DFT results

[PBEsol] Rh8La3Sr in R3m, neutral strontium on the lanthanum site (Sr_La) (next to 1 La, 12 Rh and 3 Sr), 36-atom cell: density of states within about 0.4 eV of the Fermi level = 0.847 states/eV per atom
[AM05] tau-manganese aluminum, substitutional antimony on the manganese site (Sb_Mn), 1 in 16: density of states within about 0.4 eV of the Fermi level = 0.623 states/eV per atom, spin polarisation near the Fermi level = -33.31 %, net spin moment of the cell = 36.18 μB, largest spin moment on one atom = 2.637 μB
[HSE06] LaNiSiN in P4/nmm, neutral Ni vacancy, 32-atom cell: density of states within about 0.4 eV of the Fermi level = 0.307 states/eV per atom
[HSE06] Ni2LiP2 in I4/mmm: density of states within about 0.4 eV of the Fermi level = 0.363 states/eV per atom
[HSE06] InSb-IV in Cmcm, S substituting for Sb (6-fold site), 1 in 12: density of states within about 0.4 eV of the Fermi level = 0.301 states/eV per atom
[PBEsol] Cr4GeSe8 in F-43m: density of states within about 0.4 eV of the Fermi level = 0.343 states/eV per atom, spin polarisation near the Fermi level = 59.99 %, largest spin moment on one atom = 2.715 μB
[HSE06] Zn2Ti3N in P4_132, neutral hydrogen interstitial (H_i), 24-atom cell: density of states within about 0.4 eV of the Fermi level = 0.654 states/eV per atom
[SG4] PdAu2In in P4/mmm, Hg substituting for Au, 1 in 16: density of states within about 0.4 eV of the Fermi level = 0.412 states/eV per atom